DFT results

| formula | system | theory | length of the shortest adsorbate-to-surface Ga-Ni bond [Å] |
|---|---|---|---|
| Ga(CH3)3* on clean NiAl(110) | coverage 1.08 per nm², reacted: split into GaC2H6 (on Ni) and CH3 (on Al and Ni), 1 Ga-C bond opened | rev-vdW-DF2 | 2.55 |